{"compound": "Pd on top of CdS(0001)", "expt.": "Pd on CdS: Schottky barrier for electrons = 0.62 eV (300 K)", "method": "r2SCAN with HSE06 band edges", "remark": "this method failed a lab check: a barrier's change between two contacts on one III–V crystal; this method failed a lab check: a barrier's change between two nitrides or other such compounds on Si or Ge", "electron barrier [eV]": 0.30, "hole barrier [eV]": 1.86}